Within LAK on r2SCAN geometries, a Ga atom (bonded to 4 O; 3.17 Å from the defect) at an O vacancy holding one H (charge -1; as H on metal; the missing O was bonded to 2 Ga and 1 Zn; nearest metals Zn at 1.8 Å, Ga at 1.8 Å, Ga at 2.4 Å, Ga at 3.0 Å and Ga at 3.2 Å) in a-GaZnO (Ga:Zn = 2:1) (remark: such values missed their lab check; a learned potential made the glass; it may ionize in a larger cell; metals trap two of the electrons) is found to have a quadrupole coupling C_Q of ⁷¹Ga of 15.3 MHz. A Ga atom (bonded to 4 O; 3.16 Å from the defect) at an O vacancy holding two H (charge 0; as two H on metals; the missing O was bonded to 1 In and 2 Ga; nearest metals Ga at 2.1 Å, In at 2.1 Å, Ga at 2.4 Å, Ga at 3.2 Å and In at 3.7 Å) in non-crystalline In–Ga–Zn oxide with [In]:[Ga]:[Zn] = 3:2:1 was studied in DFT-r2SCAN (remark: such values missed their lab check; a learned potential made the glass), where its quadrupole coupling C_Q of ⁷¹Ga equals 22.1 MHz and its field-gradient asymmetry η equals 0.36. A Ga atom (bonded to 4 O; 3.71 Å from the defect) at interstitial H (charge -1; as a hydroxyl; nearest metals Ga at 2.4 Å, Zn at 2.6 Å, In at 2.8 Å, Ga at 3.0 Å and Ga at 3.1 Å) in non-crystalline In–Ga–Zn oxide with [In]:[Ga]:[Zn] = 2:3:1 was studied in DFT-r2SCAN (remark: such values missed their lab check; a learned potential made the glass; metals trap two of the electrons, and in HSE06 such forms are almost never as stable as charge +1; includes a lasting rearrangement of the glass), where its quadrupole coupling C_Q of ⁷¹Ga equals 13.7 MHz and its field-gradient asymmetry η equals 0.53. A Ga atom (bonded to 5 O; 3.24 Å from the defect) at interstitial H (charge -1; as H on metal; nearest metals Ga at 1.5 Å, Ga at 2.5 Å, Ga at 2.8 Å, Ga at 3.0 Å and Ga at 3.2 Å) in amorphous form of Ga2O3 was studied in LAK on r2SCAN geometries (remark: such values missed their lab check; a learned potential made the glass; usually not the lowest form at this charge; includes a lasting rearrangement of the glass), where its quadrupole coupling C_Q of ⁷¹Ga equals -19.0 MHz. Within HSE06 on r2SCAN geometries, a Ga atom (bonded to 4 O; 3.64 Å from the defect) at interstitial H (charge -1; as H on metal; nearest metals Zn at 1.6 Å, Zn at 2.0 Å, Zn at 2.7 Å, Zn at 2.9 Å and Zn at 3.0 Å) in a-GaZnO (Ga:Zn = 1:2) (remark: such values missed their lab check; a learned potential made the glass; usually not the lowest form at this charge; includes a lasting rearrangement of the glass) is found to have a quadrupole coupling C_Q of ⁷¹Ga of 13.7 MHz. Within DFT-r2SCAN, a Ga atom (neighbours O at 1.83, 1.86, 1.90 and 1.93 Å; nearest metal Ga at 2.95 Å; 3.47 Å from the defect) at interstitial H (charge +1; as a hydroxyl; nearest metals Ga at 2.4 Å, Ga at 2.5 Å, Ga at 2.9 Å, Ga at 3.1 Å and Zn at 3.3 Å) in amorphous Ga-Zn oxide (Ga:Zn = 5:1) (remark: such values missed their lab check; a learned potential made the glass) is found to have a quadrupole coupling C_Q of ⁷¹Ga of -31.8 MHz and a field-gradient asymmetry η of 0.87. A Ga atom (bonded to 4 O at 1.79 to 1.89 Å) in a-InGaO (In:Ga = 1:2) (melt-quench model no. 3, without defects) was studied in HSE06 on r2SCAN geometries (remark: such values missed their lab check; a learned potential made the glass), where its quadrupole coupling C_Q of ⁷¹Ga equals -17.3 MHz. Within HSE06 on r2SCAN geometries, a Ga atom (bonded to 5 O at 1.88 to 2.16 Å) in non-crystalline In–Ga–Zn oxide with [In]:[Ga]:[Zn] = 1:4:1 (melt-quench model no. 5, without defects) (remark: such values missed their lab check; a learned potential made the glass) is found to have a quadrupole coupling C_Q of ⁷¹Ga of -17.0 MHz. Within HSE06 on r2SCAN geometries, a Ga atom (bonded to 4 O at 1.84 to 1.91 Å) (the lower in coupling of 2 such) in a-InGaO (In:Ga = 1:5) (melt-quench model no. 8, without defects) (remark: such values missed their lab check; a learned potential made the glass) is found to have a quadrupole coupling C_Q of ⁷¹Ga of -18.2 MHz. Within LAK on r2SCAN geometries, a Ga atom (bonded to 4 O; 3.78 Å from the defect) at interstitial H (charge +1; as a hydroxyl; nearest metals Ga at 2.4 Å, Ga at 2.4 Å, Zn at 2.5 Å, Zn at 2.6 Å and Zn at 2.9 Å) in a-GaZnO (Ga:Zn = 1:1) (remark: such values missed their lab check; a learned potential made the glass) is found to have a quadrupole coupling C_Q of ⁷¹Ga of 11.8 MHz. A Ga atom (bonded to 4 O; 3.75 Å from the defect) at an O vacancy (charge 0; the missing O was bonded to 1 In and 2 Ga; nearest metals Ga at 1.6 Å, In at 1.9 Å, Ga at 2.4 Å, Zn at 2.8 Å and In at 3.6 Å) in amorphous In-Ga-Zn oxide (In:Ga:Zn = 1:2:1) was studied in DFT-r2SCAN (remark: such values missed their lab check; a learned potential made the glass), where its quadrupole coupling C_Q of ⁷¹Ga equals 18.0 MHz and its field-gradient asymmetry η equals 0.34. Within LAK on r2SCAN geometries, a Ga atom (bonded to 5 O; 3.81 Å from the defect) at interstitial H (charge -1; as a hydroxyl; nearest metals Zn at 2.4 Å, Ga at 2.4 Å, In at 2.7 Å, Zn at 2.8 Å and Zn at 2.8 Å) in amorphous In-Ga-Zn oxide (In:Ga:Zn = 1:3:2) (remark: such values missed their lab check; a learned potential made the glass; metals trap two of the electrons, and in HSE06 such forms are almost never as stable as charge +1; the sign means little, as η is near 1) is found to have a quadrupole coupling C_Q of ⁷¹Ga of -9.6 MHz. A Ga atom (bonded to 4 O at 1.82 to 1.91 Å) in a-GaZnO (Ga:Zn = 1:5) (melt-quench model no. 5, without defects) was studied in HSE06 on r2SCAN geometries (remark: such values missed their lab check; a learned potential made the glass), where its quadrupole coupling C_Q of ⁷¹Ga equals -17.4 MHz. A Ga atom (neighbours O at 1.84, 1.89, 1.92 and 2.01 Å; H at 1.71 Å; nearest metal Ga at 2.90 Å; 1.71 Å from the defect) at interstitial H (charge -1; as H on metal; nearest metals Ga at 1.7 Å, Ga at 2.0 Å, In at 3.1 Å, In at 3.1 Å and In at 3.3 Å) in a-InGaO (In:Ga = 1:1) was studied in DFT-r2SCAN (remark: such values missed their lab check; a learned potential made the glass; usually not the lowest form at this charge; the sign means little, as η is near 1), where its quadrupole coupling C_Q of ⁷¹Ga equals 9.4 MHz and its field-gradient asymmetry η equals 1.